An In atom (neighbours O at 2.03, 2.18, 2.22, 2.24, 2.24 and 2.32 Å; nearest metal In at 3.19 Å; 2.56 Å from the defect) at interstitial H (charge +1; as a hydroxyl; nearest metals Zn at 2.5 Å, In at 2.6 Å, In at 2.7 Å, In at 2.9 Å and In at 3.1 Å) in amorphous In-Zn oxide (In:Zn = 5:1) was studied in HSE06 on r2SCAN geometries (remark: such values missed their lab check, which had only other elements; a learned potential made the glass), where its ¹¹⁵In NMR quadrupolar coupling parameter C_Q equals -260 MHz and its EFG asymmetry parameter η equals 0.16.
Within r2SCAN ΔSCF on r2SCAN+rVV10 geometries, a C atom (in C4H13N2OSn; bonded to 3 H and N; one of 4 alike) of the adsorbed product of the step O-Sn(NMe2)3* + H2O → O-Sn(NMe2)2(OH)* + HNMe2 (earlier: Sn(NMe2)4 binds at O-H and loses NMe2 as HNMe2) on hydroxylated bixbyite In2O3(111), with 3.4 bridging OH per nm² (coverage 0.56 per nm²) (remark: its lab check passed, but had no case like this; the product may have lower forms) is found to have a binding energy Eb of the carbon 1s level with respect to the vacuum level of the surface without adsorbates (calibrated to one measured line) of 289.73 eV.